Computed values

melt-quenched amorphous InGaZnO4 (quench rate 270 K/ps), O atom (neighbours Ga at 1.89 Å (which has 4 O), In at 2.06 Å (5 O), In at 2.07 Å (5 O); 2.47 Å from the defect) at interstitial H (charge -1; as H on metal; nearest metals Ga at 1.8 Å, Zn at 1.8 Å, Zn at 2.0 Å, Ga at 2.7 Å and In at 3.5 Å) | r2SCAN meta-GGA (remark: such values missed their lab check; a learned potential made the glass; usually not the lowest form at this charge) | C_Q(¹⁷O) 6.25 MHz | EFG asymmetry parameter η 0.23